Calculated properties

| compound | space group | system | theory | remark | result |
|---|---|---|---|---|---|
| Ba2PdPH | P21/m | (010) surface, 6.6 Å film | LDA | - | VBM depth below vacuum 3.0 eV |
| Li2CaBr4 | C2/m | - | PBEsol | doubtful: it relaxed to a cell whose proportions differ from the given one's by over 8% | calculated widest band gap in the vicinity of the Fermi level 4.596 eV; calculated E_gap (HOMO-LUMO) 4.596 eV |